First-principles data

Within r²SCAN+rVV10, Ti5ZnSb2 in I4/mcm is found to have a net moment of 0.00 μB per atom. Within derived from r²SCAN and from the RPA on formation and cohesion (on r²SCAN's orbitals), Ba$_{2}$Ta$_{5}$O$_{9}$ in P4/mmm is found to have a disagreement between the RPA's formation energy and the functional's of 0.041 eV per atom. chondrodite Mg$_{5}$Si$_{2}$O$_{8}$F$_{2}$ was studied in r2SCAN meta-GGA, where its computed band gap equals 5.97 eV. The (210) surface of NbSi in Pnma was studied in r2SCAN meta-GGA, where its work function equals 4.44 eV. Cu4TiS4 in I-42m was studied in r2SCAN meta-GGA, where its computed band gap equals 1.60 eV. Within AFQMC on cohesion (with the RPA's size correction), CsNa$_{2}$F$_{3}$ in Immm is found to have a cohesive energy by AFQMC of 3.82 eV per atom and a share of the cohesive energy that comes from correlation of 29 %. Ca3Pt4Ge4 in Immm was studied in r2SCAN meta-GGA, where its volume equals 20.3 Å³ per atom. Fe$_{4}$(PO$_{4}$)$_{3}$ in Cc was studied in PBEsol+DMFT at 600 K, paramagnetic, where its largest instantaneous local moment along one axis by DMFT equals 4.85 μB and its paramagnet's largest lasting local moment along one axis by DMFT equals 4.83 μB. Within PBEsol+DMFT at 600 K with a fixed double counting, paramagnetic, Mn3Fe26 in R3m is found to have a paramagnet's gap by DMFT of 0.0 eV, a largest instantaneous local moment along one axis by DMFT of 2.72 μB and a paramagnet's largest lasting local moment along one axis by DMFT of 2.40 μB. Within derived from diffusion Monte Carlo on cohesion (with LDA's fixed nodes) and from the RPA on formation and cohesion (on r²SCAN's orbitals), NaSbTe$_{2}$ in R-3m is found to have a shortfall of the RPA's cohesive energy of 0.01 eV per atom. Within r²SCAN+U, Fe$_{7}$Ti$_{3}$O$_{15}$ in Cc is found to have a volume of 10.4 Å³ per atom. Ba$_{2}$Sr(AsO$_{4}$)$_{2}$ in R-3m was studied in diffusion Monte Carlo on cohesion (with LDA's fixed nodes, against r²SCAN), where its correction by diffusion Monte Carlo to the cohesive energy equals -0.01 eV per atom. Within G₀W₀@r²SCAN, aluminum arsenate in I-4 is found to have a computed excess of the least direct gap over the band gap by G0W0, before the exciton of 0.00 eV. Pb$_{2}$Bi$_{2}$Po$_{2}$S$_{3}$ in P-3m1 was studied in HSE06 hybrid DFT, where its computed band gap equals 0.64 eV. Ag$_{2}$BeSiTe$_{4}$ in I-4 (light: lamp, lifetime: 1, gap: G0W0, bands: semilocal) was studied in AMSET (on r²SCAN's bands), where its mobility of electrons in the cell equals 218.8 cm²/(V s) and its mobility of holes in the cell equals 194.8 cm²/(V s). Within r2SCAN meta-GGA, Sc$_{2}$Ni$_{2}$Pb in Cmmm (remark: the crystal is unstable) is found to have an energy given off on taking up H2 of 1.39 eV per molecule.